Germanium replacing indium (Ge(In)) (site 1 of 2) in triclinic Pd3InAs [P1] (substitution level 1/6) was studied in SOGGA (remark: doubtful: it includes the strain energy of another functional's geometry), where its substitutional energy equals 0.02 eV.
A (1 1 0)-oriented surface of triclinic zinc metatitanate (ZnTiO3) [P-1] (film 11.7 angstroms in thickness) was studied in LDA, where its surface energy equals 1.18 J m-2.
Within r²SCAN+SOC, tetragonal ZrAuAl2 [P4/mmm] is found to have a mean density of states in a window of roughly ±0.4 eV centred on EF of 0.377 states/eV per atom.
Tellurium replacing sulfur (Te(S)) (site 2 of 2) in monoclinic Y4AgSeS2 [P2/m] (substitution level 1/8) was studied in HSE06, where its substitutional energy equals 1.60 eV.